First-principles data

Calculations on TiTa (Cmmm) with EAM (force field) yield a volume of 18 Å^3/atom.

Calculations on ScTiC₂ (R3̄m) (+2% uniaxial strain along [0001]) with GGA-PBE yield a volume of 12 Å^3/atom.